{"formula": "Co5Pd2Ni", "sg": "R3m", "xc": "PBEsol", "lattice constant a [Å]": 2.559, "lattice constant c [Å]": 49.28}
{"formula": "TiS2", "sg": "P42/mnm", "xc": "r²SCAN", "lattice constant a [Å]": 5.865, "lattice constant c [Å]": 3.423, "density [g/cm³]": 3.158, "mean distance to the nearest neighbour [Å]": 2.369, "mean distance from Ti to its 6 nearest neighbours [Å]": 2.416, "lab value": "TiS2 (P-3m1): density 3.22 g/cm³ (approximate)"}
{"formula": "Ag2Al2SSe3", "sg": "C2, monoclinic", "case": "tellurium-for-sulfur substitution (TeS), site fraction 1/4", "xc": "r²SCAN", "lattice constant a [Å]": 12.38, "lattice constant b [Å]": 5.994, "lattice constant c [Å]": 5.948, "mean distance from the doped site to its 4 nearest neighbours [Å]": 2.665, "change in volume per atom [%]": 2.508}
{"formula": "Ti2TaRh3", "sg": "P4/mmm", "xc": "r²SCAN", "lattice constant a [Å]": 2.926, "lattice constant c [Å]": 10.54}